[r2SCAN meta-GGA] NbMoN (P4/nmm): volume = 12.4 Å³/atom
[DFT-LDA] Cr₅InV₆ (No. 71): density of states within about 0.4 eV of the Fermi level = 0.920 states/eV per atom
[r2SCAN meta-GGA] AuOScSe (No. 4), point defect V_O⁰ (site 1 of 2), 32-atom cell, from the pure elements: formation energy = 6.15 eV
[HSE06 hybrid DFT] VMo2 (P21/m), (001) surface, 14.9 Å film: calculated band gap = 0.00 eV